First-principles data

crystal & system & theory & remark & mixing energy relative to isostructural Nb3SnS8 and Nb3SnSe8 sheets [meV/atom] \\
\hline
Nb3SnSe5S3 & free-standing 2D crystal & DFT (PBEsol) & doubtful: the cell and its end members may not have kept one structure & 5.608 \\